Mo(PF₃)₆* → Mo(PF₃)₅* + PF₃* on Mo(110) precovered with 4.6 H atoms/nm², slab cell with a surface area of 1.75 nm²; harmonic transition-state theory on RPBE//rev-vdW-DF2 (remark: a ligand is bound by another atom than usual; only an estimate, as no saddle converged; may be too fast, as any rise to the separated fragments isn't counted; the reactant is unbound in this method, so this means little); log10 of the forward rate constant in s⁻¹ (200 °C) 6.2; log10 of the forward rate constant in s⁻¹ (300 °C) 7.1; log10 of the forward rate constant in s⁻¹ (400 °C) 7.8
gas-phase dissociative ionization e⁻ + ScCl2(OSiMe3) → ScCl2⁺ + OSiMe3 + 2 e⁻; r²SCAN-D4//ωB97X-D3(BJ) (remark: not checked against measurements); thermochemical threshold energy at 0 K 12.69 eV
amorphous HfO₂ with a surface OH density of 6.7 nm⁻², band of the bend of OH bonded to two Hf (the 4th highest in wavenumber of 5 such; one mode per cell) at the reacting site after the step O-H* + O-HfCl3* → (O)2HfCl2* + HCl (earlier: HfCl4 binds at O-H and loses Cl as HCl), 1.2 nm² per periodic cell; rev-vdW-DF2 (remark: not checked against measurements; one small patch, and a learned potential made the glass; the product may have lower forms); infrared intensity (per cell, field normal to the surface) 8.5 km/mol
TiSi₂ [#70], freestanding 0.87-nm-thick (111)-oriented thin film, a the shortest and c the longest lattice parameter, 14-atomic-layer film, Si-terminated top and bottom by a cut 0.28 Å above the next Si layer, O coverage of 4.4 atoms/nm² as an ordered layer on the top face, temperature 300 K, transport direction [10-1]; RPBE on rescaled r²SCAN geometries (remark: not checked against measurements; partly reconstructed from the ideal cut); ballistic conductance per width (Fermi level shifted by -0.2 eV) 4.09 G₀/nm; ballistic conductance per width (Fermi level shifted by -0.1 eV) 4.02 G₀/nm; ballistic conductance per width (Fermi level shifted by +0.1 eV) 3.23 G₀/nm; ballistic conductance per width (Fermi level shifted by +0.2 eV) 3.20 G₀/nm